Formula  Space group  Method  Computed energy gap [eV]
ilmenite-type ZnSiO₃  -  HSE06  5.9
CuInSn₂O₆  Pmm2, #25  HSE03  0.0